PBEsol predicts that the neutral V_Se defect (site 1 of 2) in Zn₅Cd₅S₈Se₂ [No. 8] (40-atom supercell, referenced to the pure elements) has a formation energy of 2.67 eV.
vdW-DF2 predicts that the (110) surface of Pt4Sn [I4/m] (8.9 Å film) (remark: doubtful: it includes the strain energy of another functional's geometry) has a surface energy of 1.11 J/m².
MS-PBEl gives CaMgGe [Pnma] (remark: doubtful: the gap is so narrow that the bands may be crossed or inverted) a calculated smallest direct gap of 0.149 eV.
HSE06 predicts that P substituting for Se (site 1 of 4) in YSeF [P21/m] (6.25% P) has a calculated widest gap near the Fermi level of 1.387 eV, a calculated gap between filled and empty levels of 1.163 eV, a net spin moment of the cell of 1 μB and a largest spin moment on one atom of 0.564 μB.